DFT results

crystal & case & functional & remark & vertical optical emission energy, conduction band to defect, charge +5 before capture [eV] \\
\hline
monoclinic HfO2 & Ir in an interstitial position, total spin moment of 2 μB in the +5 charge state and 1 μB in the +4 charge state & r2SCAN & an unsure charge correction; one charge would lose its carrier to a band; such energies were too low in their lab check & 4.22 \\